According to LAK, an O vacancy in an a-HfO₂ stack contacted on both sides by TiN(001) electrodes (site in the amorphous HfO₂ film with 3 Hf bonds, 7.0 Å from the electrode's outermost plane at interface 1, 8.6×10¹³ cm⁻²) (remark: one site in one model) has a charge state q(EF = EF,electrode) of 0.00 e and a Bader electrons gained by the electrode from the defect of 0.02.
At the HSE level, V_O in a Ti₃AlC(001)/m-HfO₂(001)/Ti₃AlC(001) stack (interface #1, 8.7 Å from the electrode's outermost atomic layer, in the monoclinic phase of HfO₂, CN = 3 (Hf), 7.5×10¹³/cm²) (remark: one site in one model; includes a false magnetism of the electrode) shows a charge state q(EF = EF,electrode) of 0.00 e, a Bader electrons gained by the electrode from the defect of -0.01 and a shortest distance between Hf atoms across the vacancy of 3.32 angstrom.
At the HSE level, an O vacancy in a stack of amorphous SiO2 between Ru(0001) electrodes with 1.1 more O per nm² (10.3 Å from the electrode's outer plane at interface 2, in the amorphous SiO2, at a site bonded to 2 Si, 10.5×10¹³ per cm²) (remark: one site in one model; run without spin) shows a charge state q(EF = EF,electrode) of 0.00 e, a Bader electrons gained by the electrode from the defect of 0.00 and a shortest distance between Si atoms across the vacancy of 2.40 angstrom.
At the LAK level, an O vacancy in an a-Ta₂O₅ stack contacted on both sides by TiN(001) electrodes (site in the amorphous Ta₂O₅ film with 2 Ta bonds, 7.4 Å from the electrode's outermost plane at interface 1, 8.6×10¹³ cm⁻²) (remark: one site in one model; the oxide holds a little charge at the Fermi level) shows a charge state q(EF = EF,electrode) of 0.00 e.
At the r²SCAN level, a V_O in an m-HfO₂(010) stack with Mo(110) electrodes on both sides and 5.6 excess O/nm² (interface #2, 4.7 Å from the electrode's outermost atomic layer, in the monoclinic phase of HfO₂, CN = 3 (Hf), 9.4×10¹³/cm²) (remark: one site in one model) shows a charge state q(EF = EF,electrode) of 1 e, a Bader electrons gained by the electrode from the defect of 0.38 and a shortest distance between Hf atoms across the vacancy of 3.42 angstrom.
According to LAK, an O vacancy in a stack of amorphous ZrO2 between TiN(001) electrodes with 5.2 more O per nm² (7.8 Å from the electrode's outer plane at interface 1, in the amorphous ZrO2, at a site bonded to 3 Zr, 8.6×10¹³ per cm²) (remark: one site in one model; the defect moves or rebonds away from this site; includes another atom's leaving its site) has a charge state q(EF = EF,electrode) of 2 e and a Bader electrons gained by the electrode from the defect of 0.66.
At the r²SCAN level, interstitial H in a stack of amorphous HfO2 between TaN(001) electrodes with 4.8 more O per nm² (9.6 Å from the electrode's outer plane at interface 1, in the amorphous HfO2, 8.0×10¹³ per cm²) (remark: one site in one model) shows a charge state q(EF = EF,electrode) of -1 e, a Bader electrons gained by the electrode from the defect of -0.43, a Bader charge of the H atom of -0.56 e and a d(H–Hf), shortest bond of the H atom of 1.94 angstrom.
According to HSE, a V_O in an a-SiO₂ stack with W(110) electrodes on both sides and 1.8 excess O/nm² (site in the amorphous SiO₂ film with 2 Si bonds, 5.7 Å from the electrode's outermost plane at interface 1, 8.8×10¹³ cm⁻²) (remark: one site in one model) has a charge state q(EF = EF,electrode) of 0.00 e, a Bader electrons gained by the electrode from the defect of 0.01 and a shortest distance between Si atoms across the vacancy of 2.35 angstrom.
According to r²SCAN, O vacancy in amorphous Al₂O₃ stack with TaN(001) electrodes and 4.8 extra O per nm² (site in the amorphous Al₂O₃ film with 3 Al bonds, 5.7 Å from the electrode's outermost plane at interface 2, 8.0×10¹³ cm⁻²) (remark: one site in one model) has a charge state q(EF = EF,electrode) of 0.00 e and a shortest distance between Al atoms across the vacancy of 2.70 angstrom.
At the HSE level, H_i in an Ru(0001)/a-Al₂O₃/Ru(0001) stack (9.0 Å from the electrode surface plane at interface 2, inside amorphous Al₂O₃, 10.5×10¹³ cm⁻²) (remark: one site in one model; the charge is unsure; run without spin) shows a charge state q(EF = EF,electrode) of 1 e.
At the r²SCAN level, C-substituted O site in an a-SiO₂ stack with Mo(110) electrodes on both sides and 1.8 more O per square nanometre (site in the amorphous SiO₂ film with 2 Si bonds, 9.0 Å from the electrode's outermost plane at interface 1, 8.9×10¹³ cm⁻²) (remark: one site in one model) shows a charge state q(EF = EF,electrode) of 0.00 e, a Bader electrons gained by the electrode from the defect of -0.04, a Bader charge of the C atom of -1.54 e and a d(C–Si), shortest bond of the C atom of 1.79 angstrom.
At the r²SCAN level, H-substituted O site in an a-Al₂O₃ stack with Mo(110) electrodes on both sides and 6.2 more O per square nanometre (site in the amorphous Al₂O₃ film with 3 Al bonds, 9.1 Å from the electrode's outermost plane at interface 1, 8.9×10¹³ cm⁻²) (remark: one site in one model) shows a charge state q(EF = EF,electrode) of 1 e, a Bader electrons gained by the electrode from the defect of 0.46, a Bader charge of the H atom of -0.79 e and a d(H–Al), shortest bond of the H atom of 1.63 angstrom.